DFT results

Li12Pt9Al26Si (lithium platinum aluminum silicide) (P-3m1) by BEEF-vdW -> volume 14.5 Å³ per atom
Ti-In-Ga compound Ti6InGa (Cmmm), (010) surface by DFT (r2SCAN) -> surface energy 1.80 J/m²
CaHgSn2P2 (calcium mercury tin phosphide) (P-3m1) by DFT (r2SCAN) -> volume 25.8 Å³ per atom
TiNiGe (titanium nickel germanide) (Pnma), (210) surface, nonmagnetic calculation by DFT (r2SCAN) -> work function 4.58 eV
Cs2WSiN4 (F-43m) by DFT (r2SCAN) -> computed least direct gap 3.24 eV
MgCdGe2N4 (Pc) by hybrid DFT (HSE06) -> computed least direct gap 3.25 eV, computed band gap with spin-orbit coupling 3.01 eV
CsCl-type CoAl by hybrid DFT (HSE06) -> computed band gap 0.00 eV [expt.: band gap = 0 eV (metallic, no gap)]
BiMg2FeO6 (bismuth magnesium iron oxide) (R3) by hybrid DFT (HSE06) -> volume 11.0 Å³ per atom
Ti-Ni-Pd compound Ti4Ni3Pd9 (P63/mmc) by DFT (r2SCAN) -> shear modulus 92 GPa, Young's modulus 239 GPa
Co-Al compound CoAl3 (Cmcm), nonmagnetic calculation by DFT (r2SCAN) -> shear modulus 86.4 GPa, Young's modulus 213 GPa
(10-17)-oriented Cs2SnGeBr6 surface (R3) by r2SCAN+rVV10 -> surface energy 0.25 J/m²
BiMg16ScO19 (P21/m) by r2SCAN+U -> energy of formation -2.96 eV per atom